DFT results

* PaN(111) [Fm-3m] covered by Ti3InN(111) [Pm-3m]: r²SCAN+rVV10 work of separation 3.60 J/m², shortest distance across 2.46 Å, contact potential 1.59 eV